Task: estimate the ωB97M-V/SMD//B3LYP-D4 with no outer waters result for [Bi(C2H8N2)(H2O)5]³⁺(aq) (distorted pentagonal bipyramidal, singlet, ligand bound by 2 amine N; ligand, in any protonation state: ethylenediamine).
Answer: lowest Wiberg bond order from Bi to the ligand's amine N 0.45, highest Wiberg bond order from Bi to the ligand's amine N 0.48, WBI_min(Bi–OH2) 0.16 and highest WBI among the Bi–H2O bonds 0.26